Simulation summary

r²SCAN+D3(BJ) gives CuO2SSi (Pmc2_1) a formation energy from the elements of -1.49 eV per atom.

HSE06 gives Ag2K2S4Ti (C222) a formation energy from the elements of -1.11 eV per atom.

HSE06 gives ordered Mg0.75Zn0.25O (Pm-3m) (remark: doubtful: it includes the strain energy of another functional's geometry) a formation energy from the elements of -2.50 eV per atom.

optB88-vdW predicts that NbPt3 (P4/mmm) (remark: doubtful: it includes the strain energy of another functional's geometry) has a formation energy from the elements of -0.43 eV per atom.

r²SCAN+rVV10 gives Al2Ni5Pt3 (Pm) a formation energy from the elements of -0.41 eV per atom.

r²SCAN predicts that Pt3Rh (Pmmm) has a formation energy from the elements of -0.01 eV per atom.

LDA predicts that Al5Sn (Cmmm) has a formation energy from the elements of 0.10 eV per atom.

OFR2 predicts that Ti2MoPd (Fm-3m) has a formation energy from the elements of -0.40 eV per atom.

r²SCAN gives Bi2LuNaO6 (R3) a formation energy from the elements of -1.88 eV per atom.

HSE06 gives Ba2Cu2MnO2Se2 (I4/mmm) a formation energy from the elements of -1.65 eV per atom.

PBEsol predicts that Ga6HfMg (P4/mmm) has a formation energy from the elements of -0.24 eV per atom.

WC predicts that Ga2Ge3La4Si3 (C2) (remark: doubtful: it includes the strain energy of another functional's geometry) has a formation energy from the elements of -0.73 eV per atom.

MS-B86bl gives I2O4Pb3Se (Amm2) a formation energy from the elements of -0.75 eV per atom.

HSE06 predicts that La2PTe (R-3m) has a formation energy from the elements of -1.90 eV per atom.

PBEsol gives As6GaHf4Pb (I-42m) a formation energy from the elements of -0.61 eV per atom.

revTPSS gives CaSnAs2O8 (C2/m) (remark: doubtful: it includes the strain energy of another functional's geometry) a formation energy from the elements of -1.68 eV per atom.